Simulation summary

Formula & System & Functional & Remark & E$_{seg}$ relative to the most stable site in bulk Mo (negative if bound) [eV] \\
\hline
interstitial sulfur in the asymmetric Σ75 52.2° grain boundary (3 -4 0)/(2 -11 10) of body-centred cubic molybdenum & site at rank 85 of 93 in descending stability according to a machine-learned interatomic potential, solute atoms per area 0.67 nm⁻² & DFT (r2SCAN) & not checked against measurements; the solute changed the boundary's structure & 0.40 \\